Computed values

PBEsol+DMFT gives HfTiMn4 in F-43m a largest lasting moment of a d shell in the paramagnet of 0.868 μB and a largest instantaneous moment of a d shell of 2.218 μB. PBEsol+DMFT gives Fe4PdNi7 in Cmmm a largest lasting moment of a d shell in the paramagnet of 2.158 μB and a largest instantaneous moment of a d shell of 2.543 μB. PBEsol+DMFT predicts that VTa3NbC5 in R3m has a largest lasting moment of a d shell in the paramagnet of 0.176 μB and a largest instantaneous moment of a d shell of 1.766 μB. PBEsol+DMFT gives La2Cu2O5(010) surface in Pbam (5.2 Å thick layer) a largest lasting moment of a d shell in the paramagnet of 0.741 μB and a largest instantaneous moment of a d shell of 0.907 μB. PBEsol+DMFT predicts that a Ta dopant on a Ti site in Ti2Co3Ni in R-3m (1/8 substitution) has a largest lasting moment of a d shell in the paramagnet of 0.338 μB and a largest instantaneous moment of a d shell of 1.641 μB. PBEsol+DMFT gives MnVB6 in Cm a largest lasting moment of a d shell in the paramagnet of 0.610 μB, a largest instantaneous moment of a d shell of 1.935 μB and a mass enhancement of the quasiparticles of 1.662. PBEsol+DMFT gives a Pt dopant on an Ir site in FeIr3 in Pm-3m (doped with 8.33% platinum) a largest lasting moment of a d shell in the paramagnet of 1.048 μB and a largest instantaneous moment of a d shell of 2.129 μB. PBEsol+DMFT predicts that the (100) surface of LaCoPO in P4/nmm (3.9 Å film) has a largest lasting moment of a d shell in the paramagnet of 0.145 μB, a largest instantaneous moment of a d shell of 1.393 μB and a mass enhancement of the quasiparticles of 1.206.